{"formula": "monoclinic C12H20N2O", "sg": "P2_1", "xc": "r2SCAN+rVV10", "energy above hull [meV/atom]": 117, "cohesive energy [eV/atom]": 4.50, "density [g/cm³]": 1.24}
{"formula": "orthorhombic Tl3VSe2S2", "sg": "Fmm2", "xc": "r2SCAN+rVV10", "band centre from the valence band top (filled shells, Se 4p) [eV]": -1.77, "electrons per atom (filled shells, S 3p)": 4.5, "band centre from the valence band top (filled shells, S 3p) [eV]": -2.13}